* Si on C's site near the interface of SiO2 on the polar faces of 4H-SiC (model 3), 6.4 Å into the 4H-SiC from interface 1, the Si face, (0001), of 4H-SiC against SiO2, at a site bonded to 4 Si: TASK (remark: one site in one model; one charge is only metastable; the same calculation in HSE06 missed its lab check) transition level above valence band of 4H-SiC (+2/+1) -0.39 eV
* tantalum (110) surface, bare before adsorption, with 6.5 × 10¹⁴ O atoms/cm² adsorbed, surface area of 0.92 nm² per cell: RPBE//r2SCAN+rVV10 (remark: r2SCAN+rVV10 missed its lab check on level shifts) work function 4.21 eV, change in work function from the unmodified surface -0.42 eV
* S in place of one Al atom 2.9 Å below the Al-terminated NiAl(100) surface: r2SCAN+rVV10 on rescaled rev-vdW-DF2 geometries (remark: the same calculation in rev-vdW-DF2 missed its lab check on pure metals; run without spin, though it may be magnetic) segregation energy (from the like site 5.7 Å deep, negative if this site is favored) -0.55 eV
* Ni2Al3 (P-3m1, no. 164), unsupported nanowire of diameter 1.08 nm with its axis along [2-1-10], made, 27 atoms per unit cell, composition Al16Ni11: PBEsol on rescaled r2SCAN geometries (remark: this method missed its lab check on elements' work functions) work function 4.19 eV
* Si3H8* dissociation to SiH3SiHSiH3* + H* on the Ru/Si termination of CsCl-type RuSi(110), Si-precovered at 14.4 nm⁻², in-plane cell area 0.97 nm²: rev-vdW-DF2 (remark: the surface itself rearranges) Si-H distance in the transition state (breaking bond) 1.73 Å, magnitude of the transition state's imaginary frequency (rigid slab) 232 cm-1, net Bader charge on the adsorbate in the transition state -0.28 e, zero-point correction to the forward barrier -0.09 eV
* the gas-phase protolysis SiH2Br2 + H2 → SiH3Br + HBr: transition-state theory with Eckart tunneling on r2SCAN-D4//ωB97X-D3(BJ) (remark: the same calculation in ωB97M-V missed its lab check on rates) log10 of the rate constant in cm³ molecule⁻¹ s⁻¹ (100 °C, high-pressure limit) -38.9, log10 of the rate constant in cm³ molecule⁻¹ s⁻¹ (200 °C, high-pressure limit) -33.1, log10 of the rate constant in cm³ molecule⁻¹ s⁻¹ (300 °C, high-pressure limit) -29.4, log10 of the rate constant in cm³ molecule⁻¹ s⁻¹ (400 °C, high-pressure limit) -26.7
* reaction CH4* → CH3* + H* on Al/Ir-terminated IrAl(110) precovered with 7.8 CH3 per nm², in-plane cell area 1.02 nm²: optB88-vdW//rev-vdW-DF2 (remark: the same calculation in rev-vdW-DF2 missed its lab check on clean surfaces' barriers; the barrier may be too high, as the path starts above the reactants' lowest state) activation barrier from the adsorbed reactant 2.10 eV, reverse activation barrier from the separately adsorbed products 0.64 eV, energy of the transition state relative to the gas-phase reactant 1.94 eV, energy of the transition state less that on the clean surface, both relative to the gas 1.33 eV
* single aluminum adatom on aluminum (111) with zirconium on a quarter of the top-layer lattice sites: transition-state theory on r2SCAN+rVV10 (remark: not checked against measurements; the added element's arrangement is assumed) rate per path of hopping in the easiest direction (25 °C) 1.1e+09 s⁻¹, rate per path of hopping in the easiest direction (100 °C) 5.8e+09 s⁻¹, rate per path of hopping in the easiest direction (250 °C) 4e+10 s⁻¹, rate per path of hopping in the easiest direction (400 °C) 1.2e+11 s⁻¹
* a-InGaZnO (In:Ga:Zn = 2:3:1), Ga atom (bonded to 5 O; 3.95 Å from the defect) (the lower in coupling of 2 such) at an O vacancy holding one H (charge +1; as H on metal; the missing O was bonded to 1 In, 1 Ga and 1 Zn; nearest metals In at 1.7 Å, Zn at 2.1 Å, Ga at 2.4 Å, In at 3.2 Å and In at 3.4 Å): r²SCAN (remark: such values missed their lab check; a learned potential made the glass; includes a lasting rearrangement of the glass) quadrupole coupling C_Q of ⁷¹Ga -20.3 MHz, field-gradient asymmetry η 0.80
* hydroxylated h-La2O3(0001) with 10.0 OH nm⁻², O atom (in C6H19N3OTa; bonded to H and Ta, and to 2 La of the surface; donating an H bond to O) of the adsorbed product of the step O-Ta(NMe2)4* + H2O → O-Ta(NMe2)3(OH)* + HNMe2 (earlier: Ta(NMe2)5 binds at O-H and loses NMe2 as HNMe2), adsorption density 0.83 nm⁻²: r2SCAN ΔSCF on r2SCAN+rVV10 geometries (remark: not checked against measurements; one of several forms of this termination; the surface is metastable, as it has a lower form; the product may have lower forms; a little less sure, as it converged slowly) core-level O 1s binding-energy shift (relative to O bonded to 2 H in gaseous H2O) -5.23 eV, final-state (screening) part of the O 1s shift (relative to O bonded to 2 H in gaseous H2O) -3.60 eV
* clean tungsten (110) surface, ordered monolayer of the sulfonic acid C18H38O3S (R-SO3H → RSO3* + ½ H2, R = octadecyl), surface density 4.04 molecules per nm², 2 in each cell: rev-vdW-DF2 (remark: this kind of calculation missed its lab check) monolayer thickness (from the uncoated surface's top atom to the molecules', not counting H) 19.4 Å
* rhombohedral LaAlO3 (R-3c), Ti on La's site: DD-RSH-CAM (remark: less sure for a partly filled d or f shell; r2SCAN misplaces the host's 4f levels; the host's gap may be too wide; this method missed its lab check) transition level above valence band (+1/0) 2.95 eV, transition level below conduction band (+1/0) 3.47 eV, transition level above valence band (0/-1) 4.61 eV, transition level below conduction band (0/-1) 1.81 eV
* interstitial H in the Al2O3/Si(001) interface region, 1.0 Å into amorphous Al2O3 from interface 2 (lower Si(001)/Al2O3 interface), bonded to 1 O at charge +1 and to 1 Si at charge -1: HISS (remark: one site in one model; shallow levels aren't counted; its depth differs with its charge) stable charge with the Fermi level at the VBM of Si 1 e, stable charge with the Fermi level at the CBM of Si -1 e
* alpha-quartz SiO2, interstitial Li adjacent to a Ge-on-Si substitution (Li_i–Ge_Si), charge 0, spin 1/2, about C1 symmetry, nucleus: Si with 4 O at 1.61 to 1.63 Å, 3.3 Å from the atom with the most spin: HSE (remark: this charge is never the stable one) net spin on the atom (in its Voronoi cell) 0.002 electrons, net s spin on the atom (in its PAW sphere) 0.001 electrons, net p spin on the atom (in its PAW sphere) 0.001 electrons
* InAl3P4 (P-43m, no. 215), Sc-on-In substitution (ScIn), alloy with an ordered atomic arrangement: r2SCAN with HSE06 band edges only stable charge 0.00 e
* clean monoclinic HfO2(-111) surface, band of the antisymmetric Hf-O stretch of O bonded to four Hf (mixed with the antisymmetric Hf-O stretch of O bonded to three Hf; one mode per cell) at the reacting site after the step HfCl4 → HfCl3* + Cl*, in-plane cell area of 1.3 nm²: GGA-PBEsol (remark: not checked against measurements; the product may have lower forms; less sure, as it couples to atoms that were held) infrared intensity (per cell, field normal to the surface) 0.6 km/mol